formula & symmetry & functional & X-ray linear dichroism (XLD) at the carbon K edge [Mb] & BSE core-exciton binding energy of the first C K-edge peak [eV] \\
\hline
monoclinic LiC2O2 & C2/m & BSE on r2SCAN & 17.00 & 4.5 \\